Simulation summary

formula; case; method; remark; initial-state O 1s binding-energy shift (relative to its element's mean in the defect-free film) [eV]; initial-state O 1s binding-energy shift (relative to the same atom without the defect) [eV]
a-In–Ga–Zn–O with cation ratio In:Ga:Zn = 1:1:4; "O atom (bonded to 1 In and 3 Zn; 3.26 Å from the defect) at an O vacancy (charge 0; the missing O was bonded to 1 In, 1 Ga and 1 Zn; nearest metals Ga at 1.4 Å, In at 1.8 Å, Zn at 2.5 Å, In at 3.5 Å and In at 3.5 Å)"; r²SCAN; "not checked against measurements; a learned potential made the glass; with the core hole its sign may differ"; 0.18; 0.05
a-InGaZnO4; "O atom (bonded to 2 In and 2 Ga; 3.08 Å from the defect) at interstitial H (charge +1; as a hydroxyl; nearest metals Zn at 2.2 Å, In at 2.6 Å, Ga at 2.7 Å, In at 2.8 Å and Ga at 2.9 Å)"; r²SCAN; "not checked against measurements; a learned potential made the glass; without the cell's charged background, about 0.2 eV higher per unit of positive charge; with the core hole its sign may differ"; -0.02; 0.08